A C atom occupying a N lattice site (CN) (next to 1 Ge and 2 Si) in GeSi5N8 (space group I-4, no. 82) (1 in every 16 substituted) was studied in PBEsol, where its total spin magnetic moment of the cell equals 1 μB and its highest spin moment of any atom equals 0.347 μB.
Within PBE, a (11-20)-oriented O3-type sodium thiochromite surface (space group R-3m, no. 166) (7.1 Å thick) is found to have a highest spin moment of any atom of 2.975 μB.
A Cl atom occupying a S lattice site (ClS) in Sb2STe2 (space group R3m, no. 160) (1 in every 7 substituted) was studied in optB88-vdW, where its energy of substitution equals -0.61 eV.
Within PBE, a neutral O vacancy (VO) in SOD-magnesium monoxide (calculated in a cell of 24 atoms) is found to have an average outward displacement of the defect's nearest neighbors of 0.015 Å and a largest host-atom relaxation distance of 0.053 Å.